{"compound": "regular Si-Si bond with added 2 F near the interface of SiO2 on Si(001) (model 2)", "system": "1.9 Å deep in Si, measured from interface 1", "method": "r²SCAN", "remark": "one site in one model; not checked against measurements", "binding energy (positive if bound) relative to 2 separate atoms of interstitial F 7.2 Å into the Si (Fermi level at the VBM of Si) [eV]": 3.82, "binding energy (positive if bound) relative to 2 separate atoms of interstitial F 7.2 Å into the Si (Fermi level at mid-gap of Si) [eV]": 4.58, "binding energy (positive if bound) relative to 2 separate atoms of interstitial F 7.2 Å into the Si (Fermi level at the CBM of Si) [eV]": 4.35}